{"formula": "HfZrO4", "sg": "Pc", "case": "W on Hf's site next to interstitial O, polar orthorhombic phase, Hf and Zr in alternate (001) planes, charge -1, spin 1/2, about C1 symmetry, nucleus: W with 7 O at 1.85 to 2.24 Å, part of the defect and with the most spin", "xc": "hybrid DFT (HSE06)", "remark": "transition-metal guests' couplings missed their lab check; much of the isotropic part may be the PAW potential's error; the PAW potential made test molecules' isotropic parts too large; the orbital term is left out, and may be large; the isotropic part lacks core polarization; in a test radical the isotropic part was over 25% off the all-electron value", "isotropic ¹⁸³W hyperfine coupling a [MHz]": -169}
{"formula": "diamond cubic elemental silicon", "case": "substitutional tungsten impurity, charge -1, spin 1/2, about D2d symmetry, nucleus: W with 4 Si at 2.41 Å, part of the defect and with the most spin", "xc": "hybrid DFT (HSE06)", "remark": "transition-metal guests' couplings missed their lab check; much of the isotropic part may be the PAW potential's error; the PAW potential made test molecules' isotropic parts too large; the orbital term is left out, and may be large; the isotropic part lacks core polarization; in a test radical the isotropic part was over 25% off the all-electron value", "isotropic ¹⁸³W hyperfine coupling a [MHz]": -43.4}